DFT results

DFT (PBEsol) predicts that MoWSi4 (Cmmm) has a density of electronic states g(E) within roughly 0.2 eV on either side of the Fermi level of 0.084 states/eV per atom.
DFT (LDA) gives Co5Fe2 (C2/m) a density of electronic states g(E) within roughly 0.2 eV on either side of the Fermi level of 1.019 states/eV per atom, a spin polarisation near the Fermi level of -57.25 % and a maximum site-projected spin moment of 2.537 μB.
DFT (LDA) gives Ni2MnGe2(001) surface (Cmcm) (9.6-Å-thick slab) (remark: doubtful) a density of electronic states g(E) within roughly 0.2 eV on either side of the Fermi level of 1.416 states/eV per atom.
DFT (PBEsol) predicts that a (11-20)-oriented surface of tantalum monophosphide (TaP) (P-6m2) (6.6-Å-thick slab) (remark: doubtful) has a density of electronic states g(E) within roughly 0.2 eV on either side of the Fermi level of 0.533 states/eV per atom.
DFT (PBEsol) gives Nb3CN2 (Immm) a density of electronic states g(E) within roughly 0.2 eV on either side of the Fermi level of 0.421 states/eV per atom.
DFT (LDA) predicts that NbZr2CN2(010) surface (Imm2) (9.0-Å-thick slab) (remark: doubtful) has a density of electronic states g(E) within roughly 0.2 eV on either side of the Fermi level of 0.380 states/eV per atom.
DFT (PBE) gives a (110)-oriented surface of beta-brass (ZnCu) (8.2-Å-thick slab) (remark: doubtful) a density of electronic states g(E) within roughly 0.2 eV on either side of the Fermi level of 0.285 states/eV per atom.
PBE+D3(BJ) gives 3R-TaS2 (R3m) a density of electronic states g(E) within roughly 0.2 eV on either side of the Fermi level of 0.733 states/eV per atom and an average electron speed at the Fermi level of 2.775 10⁵ m/s.